Compound; System; Method; Remark; Infrared intensity (per cell, field normal to the surface) [km/mol]
amorphous SiO2 with 4.1 OH per nm²; "band of the bend of OH bonded to Si (mixed with the Si-O stretch of OH bonded to Si; the lower in wavenumber of 2 such; one mode per cell) at the reacting site before the step O-H* + O-Hf(C5H5)(NMe2)2* → (O)2Hf(C5H5)(NMe2)* + HNMe2 (earlier: HfCp(NMe2)3 binds at O-H and loses NMe2 as HNMe2), 1.5 nm² cell"; PBEsol; "not checked against measurements; one small patch, and a learned potential made the glass"; 12